Computed values

crystal  symmetry  system  functional  remark  electron effective mass m* [mₑ]  measured
Ge2SeTe  Cm  -2% biaxial strain in the (010) plane  r²SCAN  -  0.24  -
Ge₄SSnTe₄  No. 160  -  rVV10  -  0.25  -
Li₂NbO₆Ta  No. 5  -1.5% biaxial strain in the (001) plane  PBE  -  1.66  -
W4SeS7  Cm  -  optB88-vdW  doubtful  0.55  -
InGa2AlO6  R3  -  PBEsol  -  0.24  -
delafossite copper tantalum nitride  -  +1.6% biaxial strain in the (10-10) plane, other dimensions held  RPBE+U  doubtful  0.43  -
Al₃As₂P  No. 156  -  LDA  -  0.32  -
O₄SiSn  No. 5  -1.5% uniaxial strain along [010]  PBEsol  -  0.64  -
PZT 50/50 (Pb₂ZrTiO₆)  No. 44  +0.75% shear strain between [001] and [010]  PBE  -  0.94  -
Lu₂MgO₆Ti  No. 123  on the lattice of MgLa2TiO6  PBEsol  doubtful  0.59  -
TiSiC2  R3m  -  GLLB-SC  -  0.88  -
GaInTe₂  -  nanosheet  r²SCAN  doubtful  0.14  -
Zn3SeTe2  P3m1  -  vdW-DF-cx  -  0.10  -
Mg3ZnO4  Pmmm  -  PBE+D3(BJ)  -  0.29  -
magnesium orthogermanate (Mg₂GeO₄)  No. 164  +1.6% uniaxial strain along [11-20], other dimensions held  r2SCAN+D3(BJ)  -  0.39  -
Bi₄GeSe₈Sn  -  nanosheet  PW91  -  0.12  -
Ba₂O₆SnZr  No. 123  -  revPBE  -  0.28  -
sodium lanthanum titanate (NaLaTi₂O₆)  No. 38  -  PBE  -  0.85  -
AsO₈PSc₂  No. 119  +2% uniaxial strain along [100]  optB88-vdW  doubtful  0.86  -
BaCdFSb  No. 129  -  PBE+rVV10L  doubtful: the gap is so narrow that the bands may be inverted  0.19  -
titanium orthosilicate (TiSiO₄)  No. 65  -  LDA  -  0.80  -
As₄Ga₅P  No. 160  -1% biaxial strain in the (0001) plane  PBEsol  -  0.04  -
CsF₂Rb  No. 123  -  AM05  -  0.43  -
TiO2  P3221  +2.4% biaxial strain in the (11-20) plane, other dimensions held  PBEsol  doubtful  1.07  unstrained TiO2 (anatase, I41/amd): electron mass = 1 m_e (approximate)